First-principles data

The (100) facet of monoclinic zirconium chromium nitride (Zr₃Cr₂N₅) (space group C2/m, #12) (8.8 Å film) was studied in GGA-PBEsol, where its net magnetic moment μ equals 0.58 μB per atom.

Neutral niobium on the vanadium site in hexagonal vanadium niobium oxide (VNbO₄) (space group P6̄m2, #187) (24-atom cell) was studied in DFT-LDA, where its DOS within ~0.4 eV of E_F equals 0.582 states/eV per atom, its spin polarization near the Fermi level equals -6.54 %, its total spin magnetic moment of the cell equals 1.495 μ_B and its highest spin moment of any atom equals 0.494 μ_B.